amorphous In-Zn-O with In:Zn = 1:1, Zn atom (neighbours O at 1.87, 1.93 and 2.12 Å; nearest metal In at 2.90 Å; 2.32 Å from the defect) at an O vacancy holding one H (charge 0; as H on metal; the missing O was bonded to 2 In and 2 Zn; nearest metals In at 2.0 Å, Zn at 2.1 Å, In at 2.2 Å, Zn at 2.3 Å and Zn at 3.0 Å)
functional: HSE06 on r²SCAN geometries
remark: a learned potential made the glass; it may ionize in a larger cell; this form is never the stable one in HSE06
net s spin on the atom (in its PAW sphere): 0.028 electrons
net p spin on the atom (in its PAW sphere): 0.039 electrons
net d spin on the atom (in its PAW sphere): 0.014 electrons

H out-diffusion at the Co/Si-terminated CoSi(100) surface, 1.3 hydrogen atoms per square nanometer, reaching the best surface site from the best buried site no deeper than 2.15 Å
functional: RPBE on rescaled rev-vdW-DF2 geometries
remark: not checked against measurements
overall barrier (without zero-point energy): 0.12 eV

cyclo[C(C(CH2)(CH3))CHCHC(CH3)(O)CHCH](ads) → cyclo[C(C(CH)(CH3))CHCHC(CH3)(O)CHCH](ads) + H(ads) on Ru(10-11)
functional: r²SCAN+rVV10//rev-vdW-DF2
remark: not checked against measurements
reaction energy (each species adsorbed separately): -0.26 eV

wurtzite BeO doped with 4.17% Mg on the cation sites, 0 GPa, Be46Mg2O48 quasirandom supercell, single configuration
functional: r²SCAN
remark: not checked against measurements
lattice constant a: 2.717 Å
lattice constant c: 4.400 Å

amorphous In-Zn-O with In:Zn = 2:1, O atom (bonded to 3 In and 1 Zn at 2.01 to 2.50 Å), pristine, quenched model 1
functional: r²SCAN with semicore states
remark: such values missed their lab check; a learned potential made the glass
quadrupole coupling C_Q of ¹⁷O: 2.70 MHz

Si(111), with one H on each top Si atom, then modified (added HF: 1.7 per nm²), recoil ejection of SiHF2 from the surface, kick along the outward normal to the group SiHF2 as a whole, which has 1 Si-Si bond to the surface and whose Si lies 0.65 Å below the highest atom, 1.15 nm² cell at 0 K
functional: HSE06 on r²SCAN geometries
remark: the same calculation in r2SCAN missed its lab check on differences between elements' cohesive energies
frozen-atom removal energy (to take neutral SiHF2 far away with every atom frozen): 2.96 eV

amorphous In-Ga-Zn oxide (In:Ga:Zn = 1:3:6), Ga atom (neighbours O at 1.84, 1.84, 1.85 and 1.87 Å; nearest metal Zn at 2.95 Å; 2.94 Å from the defect) at interstitial H (charge 0; as H on metal; nearest metals Zn at 1.8 Å, Zn at 1.8 Å, Ga at 2.9 Å, Ga at 2.9 Å and Zn at 3.2 Å)
functional: LAK on r²SCAN geometries
remark: a learned potential made the glass; the structure isn't a minimum in HSE06; this form is never the stable one in HSE06
net s spin on the atom (in its PAW sphere): -0.003 electrons
net p spin on the atom (in its PAW sphere): -0.004 electrons
net d spin on the atom (in its PAW sphere): 0.003 electrons

Ga dangling bond (backed by three N) with added O near the interface of SiO2 on the polar faces of GaN, 0.6 Å from the SiO2/Ga-face GaN(0001) interface (interface 1), on the GaN side
functional: HSE06
remark: one site in one model; the site was built around H, so may be tight; a lower structure may be missing; the passivant also bonds to other atoms; not checked against measurements
binding energy (positive if bound) relative to a free O atom (charge 0 before and after): 4.07 eV
binding energy (positive if bound) relative to a free O atom (charge -1 before and after): 6.68 eV
binding energy (positive if bound) relative to a free O atom (Fermi level at mid-gap of GaN): 3.39 eV
binding energy (positive if bound) relative to a free O atom (Fermi level at the CBM of GaN): 6.32 eV

hydroxylated α-Al2O3(0001), with 15.3 bridging OH per nm², C atom (in C3H7AlO; bonded to 3 H and C; one of 2 alike) of the adsorbed product of the step O-H* + O-AlMe(OiPr)* → (O)2Al(OiPr)* + CH4 (earlier: AlMe2(OiPr) monomer binds at O-H and loses Me as CH4), coverage 0.73 per nm²
functional: PBEsol ΔSCF on r²SCAN+rVV10 geometries
remark: its lab check passed, but had no case like this; the product may have lower forms
core-level C 1s binding energy (from the vacuum level of the adsorbate-free surface, calibrated to one measured line): 289.19 eV

a vacancy of O at the 180° domain wall on (100) in polar orthorhombic (Pca21) HfO2, with the tetragonal pattern kept and the polar layers in register, charge 0, defect at (0.25, 0.25, 0.25) of the non-polar parent's cell, 4-fold O site, one defect per 51 Å² of wall
functional: r²SCAN+rVV10
remark: not checked against measurements; the fixed cell favours places midway through a step
binding energy to the wall (positive if they attract): 0.045 eV

bare TiN(100) slab, reaction HfCl4 → HfCl3* + Cl* at a full inhibitor layer of bis(dimethylamino)dimethylsilane (bound by SiMe2(NMe2)2 → SiC4H12N* + C2H6N*; 1.1 per nm²), 1.78 nm² of surface per supercell
functional: optB88-vdW//r²SCAN+rVV10
remark: not checked against measurements
transition-state energy (relative to the separated reactants): -2.09 eV
shift of the transition-state energy by the inhibitor (inhibited less uninhibited surface, each at its best site): -0.25 eV

neutral K atom interacting with a neutral Sn atom in vacuum, lowest unrestricted SCF solution located
functional: scalar-relativistic r²SCAN
net number of unpaired spins (0.25 Å apart): 1
net number of unpaired spins (0.3 Å apart): 1
net number of unpaired spins (0.35 Å apart): 1
net number of unpaired spins (0.4 Å apart): 1
net number of unpaired spins (0.45 Å apart): 1
net number of unpaired spins (0.5 Å apart): 3